Relaxed structures from a DFT study of a free-standing 2.15 nm diameter [110] nanowire of Ir (Fm-3m); 69 atoms per repeat

They can include metastable forms, forms that only their symmetry keeps from distorting, and reference structures, such as a clean host or a free molecule. Many lattices were held, and may come from another functional.

A wire (69 Ir atoms), relaxed in PBEsol:
69
Lattice="2.724 0 0 0 32.8 0 0 -16.4 28.4056" pbc="T F F"
Ir 0 5.115 5.425
Ir 1.362 7.421 5.43
Ir 0 9.77 5.432
Ir 1.362 12.07 5.436
Ir 1.362 2.87 5.48
Ir 0 14.337 5.523
Ir 0 3.518 7.61
Ir 1.362 5.869 7.607
Ir 0 8.199 7.58
Ir 1.362 10.529 7.614
Ir 0 12.854 7.62
Ir 1.362 15.175 7.632
Ir 1.362 1.26 7.658
Ir 1.362 -0.283 9.841
Ir 0 1.978 9.803
Ir 1.362 4.316 9.796
Ir 0 6.647 9.794
Ir 1.362 8.976 9.787
Ir 0 11.32 9.79
Ir 1.362 13.636 9.81
Ir 0 15.946 9.799
Ir 0 0.424 11.986
Ir 1.362 2.751 12.01
Ir 0 5.097 12.009
Ir 1.362 7.428 11.993
Ir 0 9.755 12.004
Ir 1.362 12.104 11.999
Ir 0 14.444 11.996
Ir 1.362 16.731 12.013
Ir 1.362 -1.8 12.084
Ir 0 -1.104 14.22
Ir 1.362 1.204 14.203
Ir 0 3.526 14.208
Ir 1.362 5.859 14.212
Ir 0 8.2 14.203
Ir 1.362 10.541 14.194
Ir 0 12.874 14.197
Ir 1.362 15.196 14.202
Ir 0 17.504 14.186
Ir 1.362 18.2 16.321
Ir 1.362 -0.331 16.393
Ir 0 1.956 16.41
Ir 1.362 4.296 16.407
Ir 0 6.645 16.402
Ir 1.362 8.972 16.413
Ir 0 11.303 16.397
Ir 1.362 13.649 16.396
Ir 0 15.976 16.42
Ir 0 0.454 18.606
Ir 1.362 2.764 18.595
Ir 0 5.08 18.615
Ir 1.362 7.424 18.618
Ir 0 9.753 18.611
Ir 1.362 12.084 18.61
Ir 0 14.422 18.603
Ir 1.362 16.683 18.565
Ir 1.362 15.14 20.747
Ir 1.362 1.225 20.774
Ir 0 3.546 20.785
Ir 1.362 5.871 20.792
Ir 0 8.201 20.826
Ir 1.362 10.531 20.799
Ir 0 12.882 20.795
Ir 0 2.063 22.882
Ir 1.362 13.53 22.925
Ir 1.362 4.33 22.97
Ir 0 6.63 22.974
Ir 1.362 8.979 22.976
Ir 0 11.285 22.981

A wire (69 Ir atoms), relaxed in r2SCAN:
69
Lattice="2.724 0 0 0 32.8 0 0 -16.4 28.4056" pbc="T F F"
Ir 1.362 2.841 5.431
Ir 0 5.097 5.372
Ir 1.362 7.416 5.377
Ir 0 9.781 5.376
Ir 1.362 12.094 5.379
Ir 0 14.375 5.471
Ir 0 8.202 7.537
Ir 1.362 1.215 7.624
Ir 0 3.489 7.571
Ir 1.362 5.856 7.569
Ir 1.362 10.545 7.57
Ir 0 12.887 7.575
Ir 1.362 15.221 7.59
Ir 1.362 -0.331 9.81
Ir 0 1.942 9.778
Ir 1.362 4.294 9.772
Ir 0 6.638 9.767
Ir 1.362 8.985 9.758
Ir 0 11.342 9.759
Ir 1.362 13.672 9.781
Ir 0 15.995 9.77
Ir 0 0.377 11.971
Ir 1.362 2.72 11.997
Ir 0 5.081 11.997
Ir 1.362 7.427 11.979
Ir 0 9.765 11.99
Ir 1.362 12.129 11.982
Ir 0 14.484 11.98
Ir 1.362 16.783 12
Ir 1.362 -1.857 12.074
Ir 0 -1.16 14.221
Ir 1.362 1.165 14.204
Ir 0 3.497 14.209
Ir 1.362 5.845 14.215
Ir 0 8.2 14.203
Ir 1.362 10.555 14.191
Ir 0 12.903 14.197
Ir 1.362 15.235 14.202
Ir 0 17.56 14.185
Ir 1.362 18.257 16.332
Ir 1.362 -0.383 16.405
Ir 0 1.916 16.426
Ir 1.362 4.271 16.424
Ir 0 6.635 16.416
Ir 1.362 8.973 16.427
Ir 0 11.319 16.409
Ir 1.362 13.68 16.408
Ir 0 16.023 16.434
Ir 0 0.405 18.636
Ir 1.362 2.728 18.625
Ir 0 5.058 18.646
Ir 1.362 7.415 18.647
Ir 0 9.762 18.639
Ir 1.362 12.106 18.634
Ir 0 14.458 18.628
Ir 1.362 16.731 18.596
Ir 1.362 1.179 20.815
Ir 0 3.513 20.831
Ir 1.362 5.855 20.836
Ir 1.362 10.544 20.836
Ir 0 12.911 20.834
Ir 1.362 15.185 20.781
Ir 0 8.198 20.869
Ir 0 2.025 22.935
Ir 1.362 4.306 23.027
Ir 0 6.619 23.03
Ir 1.362 8.984 23.029
Ir 0 11.303 23.034
Ir 1.362 13.559 22.975
